Calculated properties

* rock-salt SrS (Fm-3m), (001) surface, 12.0 Å film: PET-OMAD-S (machine-learned potential) E_surf 0.42 J m⁻²
* HfNiSi, (110)-cut slab, approximately 10 Å thick, indexed in the ordered unit cell, with V on the outermost Hf sites: DFT-PBEsol largest atomic spin magnetic moment 1.093 μB
* MgCdCl4 (C2/m), Li substituting for Cd, 1 in 6: PBE+D3(BJ) (remark: doubtful: the moment doesn't fit the electron count, so bands are partly filled on this k-mesh) total magnetization of the cell 0.854 μB, largest atomic spin magnetic moment 0.060 μB
* Mg2ZnO3 (#12), Zn_Mg^{0} center, biaxially strained by -1% in the (11-20) plane ({110} in cubic notation), cell of 24 atoms, elemental reference states: DFT-PBEsol E_form 2.88 eV
* LiH (lithium hydride) (#166), Mg_Li center, (111)-oriented, in-plane biaxial strain of -2.4%, 1 of 27 sites doped: DFT-PBEsol (remark: doubtful) cell length c 7.005 Å
* Ca3Cu2O4Cl2 (#139), F_i^{0} center, 44 atoms per supercell, pure elements as reference: DFT-PBE E_form -1.39 eV
* wurtzite aluminum phosphide, (11-20) face, 9.7 Å thin film: optB86b-vdW (remark: doubtful: it includes the strain energy of another functional's geometry) E_surf 1.03 J m⁻²
* WTi3C4 (#166): DFT-PBE density of states within about 0.4 eV of the Fermi energy 0.282 states/eV per atom